Computed values

Formula, Space group, Case, Theory, Remark, ⁹¹Zr anisotropic hyperfine coupling constant b (A∥ = a + 2b) [MHz]
monoclinic ZrO2, P2_1/c, "F–Nb defect pair (F(i)–Nb(Zr)), charge +1, spin 1/2, about C1 symmetry, nucleus: Zr with 7 O at 2.07 to 2.29 Å and 1 F at 2.25 Å, 2.22 Å from the atom with the most spin", DD-PBE0 on HSE06 geometries, "a lower, rearranged state exists; the isotropic part lacks core polarization", -1.46
low quartz (SiO2), -, "Zr–C defect pair (Zr(Si)–C(O)), charge +1, spin 1/2, about C1 symmetry, nucleus: Zr with 5 O at 1.89 to 2.58 Å and 1 C at 2.13 Å, part of the defect, 2.13 Å from the atom with the most spin", PBEsol on HSE06 geometries, "a lower, rearranged state exists; the isotropic part lacks core polarization", -5.55
ordered Hf0.5Zr0.5O2, Pc, "vacancy–W defect pair (V(Hf)–W(Hf)), polar orthorhombic phase, Hf and Zr in alternate (001) planes, charge -3, spin 1/2, about C1 symmetry, nucleus: Zr with 7 O at 2.04 to 2.27 Å, 3.49 Å from the atom with the most spin", HSE06 hybrid DFT, hardly checked against measurements for such a metal; the isotropic part lacks core polarization, 0.30
zircon (ZrSiO4), -, "H–vacancy defect pair (H(i)–V(O)), charge 0, spin 1/2, about Cs symmetry, nucleus: Zr with 7 O at 2.09 to 2.30 Å and 1 H at 2.36 Å, 3.76 Å from the atom with the most spin", PBEsol on HSE06 geometries, "hardly checked against measurements for such a metal; this charge is never the stable one; the orbital term is left out, and may be large; the isotropic part lacks core polarization", 8.90
monoclinic HfO2, -, "Zr–Ca defect pair (Zr(Hf)–Ca(Hf)), charge -1, spin 1/2, about C1 symmetry, nucleus: Zr with 7 O at 1.95 to 2.30 Å, part of the defect, 3.83 Å from the atom with the most spin", PBEsol on HSE06 geometries, this charge is never the stable one; the isotropic part lacks core polarization, -0.07